Simulation summary

Task: estimate the HSE06 result for Bi2BaAs in C2/m (remark: doubtful: it includes the strain energy of another functional's geometry).
Answer: energy of mixing from BaAs3 and BaBi3 in the C2/m structure 69.75 meV/atom